Calculated properties

Compound  Symmetry  Case  Method  Result
Ba2CuO3  Immm  Co substituting for Cu, 1 in 5  r²SCAN  lattice constant a 3.781 Å; lattice constant b 4.222 Å; lattice constant c 12.94 Å; mean distance from the doped site to its 4 nearest neighbours 1.846 Å; change in volume per atom 1.159 %
Hf3Mo2Pd  #65  -  r²SCAN  lattice constant a 4.747 Å; lattice constant b 13.81 Å; lattice constant c 3.302 Å; density 12.79 g/cm³; mean distance to the nearest neighbour 2.821 Å; shortest distance between two atoms 2.811 Å
In2Ga5Sb7  I-4m2  -  r²SCAN  lattice constant a 4.422 Å; lattice constant c 43.81 Å
CaPd6In6  #71  Au on the Pd site (Au_{Pd}) (site 2 of 2), 8.33% Au substitution  r²SCAN  lattice constant a 5.645 Å; lattice constant b 9.089 Å; lattice constant c 9.774 Å; mean distance from the doped site to its 10 nearest neighbours 2.872 Å; change in volume per atom 0.894 %
Ti4In3  P63/m  -  r²SCAN  lattice constant a 8.009 Å; lattice constant c 4.783 Å; density 6.699 g/cm³; mean distance to the nearest neighbour 2.826 Å; shortest distance between two atoms 2.803 Å
V5Ru3  #65  -  r²SCAN  lattice constant a 5.962 Å; lattice constant b 8.440 Å; lattice constant c 4.216 Å; density 8.733 g/cm³; mean distance to the nearest neighbour 2.572 Å; mean distance from V to its 8 nearest neighbours 2.581 Å
Sc2Zr2BiAs  #107  P on the Bi site (P_{Bi}), 1 out of 5  r²SCAN  lattice constant a 4.062 Å; lattice constant c 15.63 Å; mean distance from the doped site to its 9 nearest neighbours 2.828 Å; change in volume per atom -2.536 %
ordered Mg0.75Zn0.25O  #12  Al on the Mg site (Al_{Mg}) (site 3 of 3), 1 out of 12  r²SCAN  lattice constant a 18.06 Å; lattice constant b 3.477 Å; lattice constant c 6.001 Å; mean distance from the doped site to its 5 nearest neighbours 1.898 Å; change in volume per atom 0.406 %